[PBEsol+DMFT] (110) elpasolite CrF6NaRb2 surface, film thickness 5.9 Å: maximum long-time d-shell magnetic moment in the paramagnetic phase = 2.922 μ_B, max. d-shell μ_inst = 3.006 μ_B
[HSE06] (010) KNa2P surface [Pmmn], film thickness 16.0 Å: calculated smallest direct gap = 0.909 eV
[PBEsol] AgIn2MnS3Se [Cm]: net magnetization = 0.53 μ_B/atom
[r2SCAN] (001) In2PtSc surface [Cmcm], film thickness 7.6 Å: mean nearest-neighbor separation = 2.773 Å, film thickness (nucleus to nucleus) = 6.711 Å, minimum atomic pair distance r_min = 2.727 Å
[DD-RSH-CAM] InGa2AlP4 [P3m1], Tl substituting for In, 1 in 4: calculated largest energy gap near the Fermi level = 1.790 eV, calculated gap between the highest occupied and lowest unoccupied levels = 1.790 eV
[r2SCAN] (001) C2CrSc2 surface [C2/m], film thickness 22.0 Å: surface energy per unit area = 2.13 J/m2
[r2SCAN] AlAs4In6P3 [Cm], neutral In vacancy defect (site 4 of 6), supercell size: 42 atoms, reference: pure elements (remark: doubtful: the cells may differ in a second way, such as a distortion that only some of them made, so their differences needn't come from the stated change): defect formation energy = 1.83 eV
[SOGGA] Pt5RhTa6 [Immm], neutral Pt-on-Ta antisite (next to 6 Pt, 2 Rh and 4 Ta), supercell size: 36 atoms, reference: pure elements (remark: doubtful: it includes the strain energy of another functional's geometry): defect formation energy = 0.34 eV